DFT results

Al3B2P3As2 [R3m] / HSE06 / calculated widest gap near the Fermi level: 1.183 eV / calculated gap between filled and empty levels: 1.183 eV
rhombohedral MgZn6S7 [R3m, no. 160], Cl-on-S substitution (site 7 of 7), 1 out of 21 / HSE06 / calculated widest gap near the Fermi level: 2.916 eV / calculated gap between filled and empty levels: 0.000 eV
rhombohedral LaScBi2O6 [R3, no. 146], Sn-on-Bi substitution (site 2 of 2), 1 out of 6 / PBEsol / calculated widest gap near the Fermi level: 1.615 eV / calculated gap between filled and empty levels: 0.415 eV
orthorhombic ZnSiPAs [I212121, no. 24], Ge-on-P substitution, 1 out of 8 / HSE06 / calculated widest gap near the Fermi level: 1.294 eV / calculated gap between filled and empty levels: 0.000 eV
monoclinic SrAuSbTe3 [P21/m, no. 11] / HSE06 / calculated widest gap near the Fermi level: 0.905 eV / calculated gap between filled and empty levels: 0.905 eV
monoclinic LiH3O2 [C2/m, no. 12], neutral O vacancy defect (4-fold site), simulation box of 48 atoms / HSE06+D3 / calculated widest gap near the Fermi level: 6.878 eV / calculated gap between filled and empty levels: 6.878 eV
mullite-type Bi2Fe4O9, S-on-O substitution (site 3 of 4), 1 out of 18 / GW (G₀W₀@r²SCAN) (remark: not the ground state) / calculated widest gap near the Fermi level: 2.377 eV / calculated gap between filled and empty levels: 2.377 eV [lab value: undoped Bi2Fe4O9 (mullite-type, Pbam): optical gap = 2.13 eV (powder, direct transition, calcined above 873 K, diffuse reflectance)]
anticotunnite Li2O, Re-on-Li substitution (3-fold site), doped with 3.12% rhenium / HSE06 / calculated widest gap near the Fermi level: 3.438 eV / calculated gap between filled and empty levels: 2.810 eV [lab value: undoped Li2O (Fm-3m): band gap = 8.0 eV (single crystal)]
orthorhombic Rb2Mn3Se4 [Ibam, no. 72] / HSE06 (remark: not the ground state) / calculated widest gap near the Fermi level: 2.340 eV / calculated gap between filled and empty levels: 2.340 eV / largest spin moment on one atom: 4.505 μB
monoclinic SnSi2N4 [Cc, no. 9], C-on-N substitution (site 2 of 4), 1 out of 16 / HSE06 / calculated widest gap near the Fermi level: 2.352 eV / calculated gap between filled and empty levels: 2.352 eV / net spin moment of the cell: 1 μB / largest spin moment on one atom: 0.396 μB
monoclinic BaSrGeO4 [P21/m, no. 11], neutral Ba interstitial, simulation box of 28 atoms / HSEsol / calculated widest gap near the Fermi level: 3.696 eV / calculated gap between filled and empty levels: 3.696 eV
rhombohedral Ga3AlN3P [R3m, no. 160] / PBEsol+D3(BJ) / calculated widest gap near the Fermi level: 0.238 eV / calculated gap between filled and empty levels: 0.238 eV
orthorhombic BaMgTe2O7 [Ama2, no. 40] / r²SCANh / calculated widest gap near the Fermi level: 3.602 eV / calculated gap between filled and empty levels: 3.602 eV
monoclinic Rb2Ag4S3 [C2/m, no. 12], Br-on-S substitution (site 3 of 3), 1 out of 12 / HSE06 / calculated widest gap near the Fermi level: 0.541 eV / calculated gap between filled and empty levels: 0.000 eV
orthorhombic CdZn2SeTe2 [C222, no. 21], neutral interstitial Li, simulation box of 24 atoms / HSE06 / calculated widest gap near the Fermi level: 0.756 eV / calculated gap between filled and empty levels: 0.000 eV
Mg2Pb4S5Se [Pmm2] / PBE0-1/3 / calculated widest gap near the Fermi level: 2.253 eV / calculated gap between filled and empty levels: 2.253 eV